C17H12Cl2N2O2Pb [P-1] was studied in r2SCAN+rVV10, where its mean Bader atomic volume of nitrogen equals 13.5 Å³, its mean Bader atomic volume of hydrogen equals 6.3 Å³, its mean Bader atomic volume of lead equals 25.2 Å³, its mean Bader atomic volume of carbon equals 10.5 Å³, its mean Bader atomic volume of oxygen equals 16.3 Å³ and its mean Bader atomic volume of chlorine equals 31.8 Å³.
Sc4Co2Rh [R-3m] was studied in r2SCAN, where its mean Bader atomic volume of scandium equals 12.1 Å³, its mean Bader atomic volume of cobalt equals 25.5 Å³ and its mean Bader atomic volume of rhodium equals 23.4 Å³.
Pd7Se4 [P21212] was studied in r2SCAN, where its mean Bader atomic volume of palladium equals 16.8 Å³ and its mean Bader atomic volume of selenium equals 19.0 Å³.
KMo3Te3 [P6_3/m] was studied in r2SCAN+rVV10, where its mean Bader atomic volume of potassium equals 21.2 Å³, its mean Bader atomic volume of molybdenum equals 15.3 Å³ and its mean Bader atomic volume of tellurium equals 39.1 Å³.
Within r2SCAN, Y3Ni2Si3 [Cmcm] is found to have a mean Bader atomic volume of yttrium of 15.3 Å³, a mean Bader atomic volume of nickel of 16.9 Å³ and a mean Bader atomic volume of silicon of 22.0 Å³.
Cs2NaSb [P6_3/mmc] was studied in r2SCAN+rVV10, where its mean Bader atomic volume of cesium equals 43.3 Å³, its mean Bader atomic volume of sodium equals 14.4 Å³ and its mean Bader atomic volume of antimony equals 72.8 Å³.
Within r2SCAN, Ca7In2Ga [C2/c] is found to have a mean Bader atomic volume of calcium of 19.1 Å³, a mean Bader atomic volume of indium of 67.9 Å³ and a mean Bader atomic volume of gallium of 62.4 Å³.
Within r2SCAN, Cs2LiNd(BO3)2 [Pbcm] is found to have a mean Bader atomic volume of cesium of 31.7 Å³, a mean Bader atomic volume of lithium of 3.0 Å³, a mean Bader atomic volume of neodymium of 17.0 Å³, a mean Bader atomic volume of boron of 1.6 Å³ and a mean Bader atomic volume of oxygen of 16.6 Å³.
Cs2GeBr2Cl4 [I4/mmm] was studied in r2SCAN+rVV10, where its mean Bader atomic volume of cesium equals 35.6 Å³, its mean Bader atomic volume of germanium equals 9.6 Å³, its mean Bader atomic volume of bromine equals 35.4 Å³ and its mean Bader atomic volume of chlorine equals 30.4 Å³.
calcite-type VBO3 [R-3c] was studied in r2SCAN+U, where its mean Bader atomic volume of vanadium equals 7.9 Å³, its mean Bader atomic volume of boron equals 1.4 Å³ and its mean Bader atomic volume of oxygen equals 11.9 Å³.
Mg12In5Ga2 [C2/m] was studied in r2SCAN, where its mean Bader atomic volume of magnesium equals 10.2 Å³, its mean Bader atomic volume of indium equals 42.0 Å³ and its mean Bader atomic volume of gallium equals 46.4 Å³.
Within r2SCAN+rVV10, monohydrocalcite (CaCO3·H2O) is found to have a mean Bader atomic volume of calcium of 11.5 Å³, a mean Bader atomic volume of hydrogen of 1.7 Å³, a mean Bader atomic volume of carbon of 2.8 Å³ and a mean Bader atomic volume of oxygen of 15.1 Å³.
Within r2SCAN+U, RaCrF6 [C2/m] is found to have a mean Bader atomic volume of radium of 26.4 Å³, a mean Bader atomic volume of chromium of 6.3 Å³ and a mean Bader atomic volume of fluorine of 14.2 Å³.
Within r2SCAN+rVV10, CuTiSn2S5 [Cmc2_1] is found to have a mean Bader atomic volume of copper of 12.6 Å³, a mean Bader atomic volume of titanium of 9.1 Å³, a mean Bader atomic volume of tin of 20.4 Å³ and a mean Bader atomic volume of sulfur of 23.9 Å³.
BaPdPtAl5 [Imm2] was studied in r2SCAN, where its mean Bader atomic volume of barium equals 25.8 Å³, its mean Bader atomic volume of palladium equals 34.3 Å³, its mean Bader atomic volume of platinum equals 38.7 Å³ and its mean Bader atomic volume of aluminum equals 12.1 Å³.
IrBr2Cl2 [P2/m] was studied in r2SCAN+rVV10, where its mean Bader atomic volume of iridium equals 15.1 Å³, its mean Bader atomic volume of bromine equals 28.7 Å³ and its mean Bader atomic volume of chlorine equals 24.8 Å³.
Within r2SCAN+rVV10, Na5AgAs2 [P6_3/mmc] is found to have a mean Bader atomic volume of sodium of 11.2 Å³, a mean Bader atomic volume of silver of 36.4 Å³ and a mean Bader atomic volume of arsenic of 52.6 Å³.
PuPt5 [F-43m] was studied in r2SCAN, where its mean Bader atomic volume of plutonium equals 17.6 Å³ and its mean Bader atomic volume of platinum equals 17.5 Å³.
Within r2SCAN, Ni5Pt [Cm] is found to have a mean Bader atomic volume of nickel of 10.6 Å³ and a mean Bader atomic volume of platinum of 16.0 Å³.
CuAu3GaAl [P2_1/m] was studied in r2SCAN, where its mean Bader atomic volume of copper equals 12.6 Å³, its mean Bader atomic volume of gold equals 21.5 Å³, its mean Bader atomic volume of gallium equals 13.4 Å³ and its mean Bader atomic volume of aluminum equals 6.2 Å³.
Within r2SCAN, Ag2HgGeO4 [Fmm2] is found to have a mean Bader atomic volume of silver of 20.0 Å³, a mean Bader atomic volume of mercury of 20.4 Å³, a mean Bader atomic volume of germanium of 8.0 Å³ and a mean Bader atomic volume of oxygen of 13.4 Å³.
Within r2SCAN, Ca2In4Sn3 [C2/m] is found to have a mean Bader atomic volume of calcium of 14.9 Å³, a mean Bader atomic volume of indium of 28.6 Å³ and a mean Bader atomic volume of tin of 32.7 Å³.
Y2IrCu [Fm-3m] was studied in r2SCAN, where its mean Bader atomic volume of yttrium equals 14.9 Å³, its mean Bader atomic volume of iridium equals 30.8 Å³ and its mean Bader atomic volume of copper equals 20.3 Å³.
PtC10N2H10Cl2 [P-1] was studied in r2SCAN+rVV10, where its mean Bader atomic volume of nitrogen equals 11.7 Å³, its mean Bader atomic volume of hydrogen equals 6.1 Å³, its mean Bader atomic volume of platinum equals 20.9 Å³, its mean Bader atomic volume of carbon equals 10.6 Å³ and its mean Bader atomic volume of chlorine equals 31.4 Å³.
YAg2Al2 [I4/mmm] was studied in r2SCAN, where its mean Bader atomic volume of yttrium equals 17.2 Å³, its mean Bader atomic volume of silver equals 29.3 Å³ and its mean Bader atomic volume of aluminum equals 12.0 Å³.
Within r2SCAN+rVV10, Na3Mn2CrTe6 [C2/m] is found to have a mean Bader atomic volume of sodium of 10.1 Å³, a mean Bader atomic volume of manganese of 13.2 Å³, a mean Bader atomic volume of chromium of 12.2 Å³ and a mean Bader atomic volume of tellurium of 41.3 Å³.
Within r2SCAN+rVV10, K2Cu2ZrTe4 [C222] is found to have a mean Bader atomic volume of potassium of 22.6 Å³, a mean Bader atomic volume of copper of 17.0 Å³, a mean Bader atomic volume of zirconium of 16.3 Å³ and a mean Bader atomic volume of tellurium of 43.4 Å³.
Within r2SCAN, Li2CaPbF8 [I-4] is found to have a mean Bader atomic volume of lithium of 3.1 Å³, a mean Bader atomic volume of calcium of 11.1 Å³, a mean Bader atomic volume of lead of 11.8 Å³ and a mean Bader atomic volume of fluorine of 14.0 Å³.
GdS2Br2 [P-1] was studied in r2SCAN+rVV10, where its mean Bader atomic volume of gadolinium equals 16.5 Å³, its mean Bader atomic volume of sulfur equals 27.6 Å³ and its mean Bader atomic volume of bromine equals 39.2 Å³.
FrBa2Ni2F9 [R3m] was studied in r2SCAN+U, where its mean Bader atomic volume of francium equals 29.8 Å³, its mean Bader atomic volume of barium equals 23.3 Å³, its mean Bader atomic volume of nickel equals 8.8 Å³ and its mean Bader atomic volume of fluorine equals 13.3 Å³.
CaIrCu [Imma] was studied in r2SCAN, where its mean Bader atomic volume of calcium equals 12.6 Å³, its mean Bader atomic volume of iridium equals 23.4 Å³ and its mean Bader atomic volume of copper equals 15.2 Å³.
Within r2SCAN, KNbO3 [Pm-3m] is found to have a mean Bader atomic volume of potassium of 15.6 Å³, a mean Bader atomic volume of niobium of 8.9 Å³ and a mean Bader atomic volume of oxygen of 13.1 Å³.